DFT results

Task: estimate the HSE06 on r2SCAN+rVV10 geometries result for layered hexagonal (held flat) AlN with Ca on 16.7% of the cation sites and Hf on 16.7% of the cation sites (clamped to the wurtzite phase's (0001) plane at +1% biaxial strain, one quasi-random Al32Ca8Hf8N48 cell) (remark: not checked against measurements).
Answer: valence-band edge referenced to that of the wurtzite film, with anion-site alignment 0.44 eV and conduction band offset (this phase's CBM minus the wurtzite film's, aligned on the anions) -0.59 eV

Task: estimate the dielectric-dependent r2SCAN hybrid on r2SCAN geometries result for interstitial N at the C core of the basal 30° Shockley partial in SiC (P63mc) (4H polytype, Burgers vector 1/3⟨1-100⟩, line along ⟨11-20⟩, glide plane (0001), core structure: glide set, with its core atoms paired along the line, one defect per 12.3 Å of line) (remark: the same calculation in r2SCAN missed its lab check in Si; the core shifts or is rebuilt, so it depends on the defects' spacing).
Answer: dislocation binding energy with the Fermi level at the middle of the band gap, positive if attractive, defect charge 0 in the bulk and +1 at the dislocation core 3.27 eV